- polar orthorhombic (Pca21) Hf0.5Zr0.5O2 with Ca on 3.12% of the cation sites and Ta on 6.25% of the cation sites, stress-free, one quasi-random Zr15Hf14Ta2CaO64 cell, uniform polarization reversal with the polar and spacer layers swapping roles: LDA (remark: not checked against measurements) end-point energy difference of the switching path (final minus initial) at fixed dopant arrangement 0.7 meV per formula unit, ½ΔP on switching, c-axis component 56.9 μC cm⁻²
- polar orthorhombic (Pca21) ZrO2 with In on 6.25% of the cation sites and compensating vacancies on 1.56% of the O sites, (001) film at +2% biaxial strain, one quasi-random Zr30In2O63 cell, uniform polarization reversal with the polar and spacer layers swapping roles: PBEsol (remark: not checked against measurements) end-point energy difference of the switching path (final minus initial) at fixed dopant arrangement 5.8 meV per formula unit, ½ΔP on switching, c-axis component 43.7 μC cm⁻²
- polar orthorhombic (Pca21) ZrO2 with Sc on 12.5% of the cation sites and compensating vacancies on 3.12% of the O sites, ε = +2% (biaxial), (001) film, Zr28Sc4O62 SQS supercell, uniform P reversal along the tetragonal-mediated path: r2SCAN+rVV10 (remark: not checked against measurements; the polar phase is strongly distorted; the tetragonal structure is distorted) end-point energy difference of the switching path (final minus initial) at fixed dopant arrangement 4.1 meV per formula unit, ½ΔP on switching, c-axis component 34.9 μC cm⁻²
- polar orthorhombic (Pca21) ZrO2 with Nd on 6.25% of the cation sites and compensating vacancies on 1.56% of the O sites, ε = +2% (biaxial), (111) film, Zr30Nd2O63 SQS supercell, uniform P reversal along the tetragonal-mediated path: LDA (remark: not checked against measurements; the tetragonal structure is distorted) end-point energy difference of the switching path (final minus initial) at fixed dopant arrangement 21.2 meV per formula unit, ½ΔP on switching, c-axis component 43.6 μC cm⁻²
- polar orthorhombic (Pca21) HfO2 with Ca on 3.12% of the cation sites and W on 3.12% of the cation sites, stress-free, one quasi-random Hf30CaWO64 cell, uniform polarization reversal through the tetragonal structure: r2SCAN+rVV10 (remark: not checked against measurements) end-point energy difference of the switching path (final minus initial) at fixed dopant arrangement -3.5 meV per formula unit, ½ΔP on switching, c-axis component 53.4 μC cm⁻²
- wz-AlN:Ca,Hf with 16.7% Ca and 16.7% Hf as percentages of all cation sites, -3% biaxially strained (0001) film, disorder represented by a single Al32Ca8Hf8N48 SQS, concerted polarization flip through the flat-layered hexagonal structure: r2SCAN+rVV10 (remark: not checked against measurements) end-point energy difference of the switching path (final minus initial) at fixed dopant arrangement -15.4 meV per formula unit, ½ΔP on switching, c-axis component 129.2 μC cm⁻²
- polar orthorhombic (Pca21) HfO2 with Y on 6.25% of the cation sites and compensating vacancies on 1.56% of the O sites, (001) thin film, in-plane biaxial strain +2%, one Hf30Y2O63 quasirandom supercell, homogeneous ferroelectric switching along the polar/spacer layer-exchange path: r2SCAN+rVV10 (remark: not checked against measurements) end-point energy difference of the switching path (final minus initial) at fixed dopant arrangement 9.6 meV per formula unit, ½ΔP on switching, c-axis component 41.8 μC cm⁻²